Computed values

According to ωB97M-V/SMD//B3LYP-D4 with no outer waters, [Ni(C4H5NO4)(H2O)3] in water (octahedral, triplet, ligand bound by 1 amine N and 2 carboxyl O; ligand, in any protonation state: L-aspartate) has a smallest Ni–O_carboxyl WBI of 0.19, a max WBI(Ni–O_carboxyl) of 0.20, a Wiberg bond index (WBI) for Ni–N(amine) of 0.23 and a Ni–O(water) Wiberg bond order of 0.14.
According to ωB97M-V/SMD//B3LYP-D4 with no outer waters, [Ni(C6H6NO6)(H2O)2]⁻ dissolved in water (octahedral, triplet, ligand bound by 1 amine N and 3 carboxyl O; ligand, in any protonation state: nitrilotriacetate) has a smallest Ni–O_carboxyl WBI of 0.18, a max WBI(Ni–O_carboxyl) of 0.20, a Wiberg bond index (WBI) for Ni–N(amine) of 0.19, a minimum nickel–water Wiberg bond index of 0.14 and a max. WBI(Ni–OH2) of 0.15.